{"compound": "Ba5Ga5Bi", "space_group": "P-6m2", "method": "r²SCAN", "B_0 [GPa]": 32}
{"compound": "Ba3In2O6 (barium indium oxide)", "space_group": "I4/mmm, no. 139", "method": "r2SCANh", "theoretical E_g (direct) [eV]": 2.73, "mass per unit volume [g/cm3]": 6.45, "ΔE vs. competing phases [meV/atom]": -16}
{"compound": "Er-Zn compound ErZn2", "space_group": "Imma, no. 74", "method": "GGA-PBEsol", "modulus of rigidity (G) [GPa]": 45, "Young's modulus [GPa]": 113}
{"compound": "Ir-Bi compound IrBi3", "space_group": "Im-3, no. 204", "method": "r²SCAN", "mass per unit volume [g/cm3]": 11.82, "ΔE vs. competing phases [meV/atom]": -20, "energy of cohesion [eV per atom]": 3.54, "density of states at the Fermi level [per eV per atom]": 0.05}
{"compound": "AgAlTe2", "space_group": "I-42d", "method": "AMSET (on r2SCAN's bands)", "photodiode electron mobility μ_n [cm²/(V s)]": 671.5, "photodiode hole mobility μ_h [cm²/(V s)]": 109.0}
{"compound": "ZrTiTe4 (zirconium titanium telluride)", "space_group": "P2/m, no. 10", "method": "rev-vdW-DF2", "theoretical bandgap [eV]": 0.0}
{"compound": "PdP2O6", "space_group": "Pmna, no. 53", "method": "r2SCAN+rVV10", "magnetic moment [μB/atom]": 0.0}
{"compound": "Ta-Ni-In compound TaNi6In", "space_group": "P4/mmm, no. 123", "method": "r2SCAN+rVV10", "cell volume per atom [Å³ per atom]": 12}
{"compound": "Ca2Ga2O5", "space_group": "Ima2", "method": "r²SCAN", "mass per unit volume [g/cm3]": 4.58, "ΔE vs. competing phases [meV/atom]": 9, "energy of cohesion [eV per atom]": 5.30}
{"compound": "Na2BaSnS4", "space_group": "I-42m", "method": "r²SCAN", "magnetic moment [μB/atom]": 0.0}
{"compound": "Mn-Ga-Al compound Mn4GaAl5", "space_group": "C2/m, no. 12", "method": "r2SCAN, from the optical spectrum", "plasma frequency ω_p of the free electrons [eV]": 4.01}
{"compound": "NiZr2N2 (nickel zirconium nitride)", "space_group": "I4/mmm, no. 139", "method": "r²SCAN", "magnetic moment [μB/atom]": 0.0}
{"compound": "Na-Li-Pb compound NaLi2Pb3", "space_group": "P6/mmm, no. 191", "system": "(11-21)-oriented surface", "method": "r²SCAN", "remark": "perhaps lowered by a distortion", "surface energy σ [J m-2]": 0.3}
{"compound": "V-Fe-Co compound VFe4Co", "space_group": "P3m1, no. 156", "system": "(11-22)-oriented surface", "method": "r²SCAN", "surface energy σ [J m-2]": 2.8}
{"compound": "Ba3Sc2F12 (barium scandium fluoride)", "space_group": "P4/mbm, no. 127", "method": "TASK", "theoretical bandgap [eV]": 7.6}
{"compound": "cristobalite-type boron phosphate", "space_group": "I-4, no. 82", "method": "r2SCAN0", "magnetic moment [μB/atom]": 0.0}
{"compound": "SrGa2O4", "space_group": "P21/c", "system": "gap: HSE06, wavelength: 589, thickness: 500", "method": "r²SCAN", "theoretical Kane energy E_P of the lowest direct interband transition [eV]": 3.41}
{"compound": "CaAlGe2", "space_group": "P-3m1", "method": "anisotropic Eliashberg theory in r2SCAN", "T_c (anisotropic Eliashberg, r2SCAN, any SOC correction included) [K]": 0.0}
{"compound": "Ag2CdGeTe4", "space_group": "I-42m, no. 121", "method": "r²SCAN", "B_0 [GPa]": 43}
{"compound": "magnesium hafnate", "space_group": "R3c, no. 161", "method": "HSE06", "remark": "without LO-TO splitting", "highest optical phonon frequency at Γ [1/cm]": 767}
{"compound": "scandium aluminate", "space_group": "R-3, no. 148", "method": "HSE06", "theoretical bandgap [eV]": 6.4}
{"compound": "Sc-Cu-Al compound Sc2CuAl3", "space_group": "R-3m, no. 166", "method": "r²SCAN", "r2SCAN λ⟨ω²⟩ with spin-orbit correction where applied [meV²]": 205, "logarithmic average phonon frequency ω_log in r2SCAN, including any spin-orbit correction [meV]": 23.1}
{"compound": "tricalcium uranate", "space_group": "R-3, no. 148", "method": "HSE06", "theoretical bandgap [eV]": 4.2}
{"compound": "Sc4Ir7Si6", "space_group": "Im-3m", "method": "G0W0 from r2SCAN", "G0W0 quasiparticle lifetime of electrons 2 eV above the Fermi level [fs]": 11.3, "G₀W₀ IMFP for 2 eV electrons [nm]": 1.5, "G₀W₀ IMFP for 5 eV electrons [nm]": 0.8, "hot-hole lifetime at 2 eV (G0W0) [fs]": 6.0, "inelastic scattering length of holes at 2 eV in the G0W0 approximation [nm]": 1.4}
{"compound": "ZnHfO3 (zinc hafnium oxide)", "space_group": "R-3c, no. 167", "method": "GLLB-SC", "theoretical GLLB-SC direct–fundamental gap difference [eV]": 0.02}
{"compound": "Ti4NiC2 (titanium nickel carbide)", "space_group": "Cmcm, no. 63", "method": "r²SCAN", "ratio of the second-largest to the largest principal plasma energy": 0.51, "solar absorptance of a flat surface [%]": 46, "T_vis (daylight, 10 nm thick film) [%]": 29, "−ε_1/ε_2 at 633 nm": 0.00, "633 nm reflectivity [%]": 45, "reflectance difference between polarizations at 633 nm [points]": 1}
{"compound": "NaCl-type thulium monosulfide", "method": "r²SCAN", "cell volume per atom [Å³ per atom]": 20}
{"compound": "Ta5Si3N", "space_group": "P63/mcm", "system": "(10-12) surface", "method": "r²SCAN", "electron work function [eV]": 4.0}
{"compound": "BaNb4O10 (barium niobium oxide)", "space_group": "P1, no. 1", "method": "HSE06", "theoretical E_g (direct) [eV]": 0.67}
{"compound": "MgIn2S4", "space_group": "P4122", "method": "r2SCAN+rVV10", "formation energy per atom [eV per atom]": -1.1}
{"compound": "YPd7As2 (yttrium palladium arsenide)", "space_group": "I4/mmm, no. 139", "method": "r²SCAN", "electrical resistivity of a square nanowire 8 nm wide at 300 K (r2SCAN, with any SOC correction) [micro-ohm cm]": 41.8, "Drude relaxation time at 300 K (r2SCAN, with any spin-orbit correction) [fs]": 11.8, "phonon contribution to the resistivity at 77 K from Ziman's formula with the r2SCAN functional and any spin-orbit coupling (SOC) correction [micro-ohm cm]": 5.04, "ω_p (r2SCAN + SOC correction, if any) [eV]": 3.94, "phonon-limited TCR at 300 K (r2SCAN, including any SOC correction) [% per K]": 0.351, "maximum-to-minimum directional resistivity ratio from r2SCAN with any spin-orbit coupling correction": 1.24}
{"compound": "Bi3Se2S", "space_group": "P-3m1", "method": "r2SCAN+rVV10", "formation energy per atom [eV per atom]": -0.3}